Simulation summary

At the HSE06 level, MnIrCoGe [F-43m] shows a formation energy from the elements of -0.5 eV/atom.
At the PBEsol level, LaGd2SnO [P4/mmm, #123] (remark: not the ground state) shows a formation energy from the elements of -1.6 eV/atom.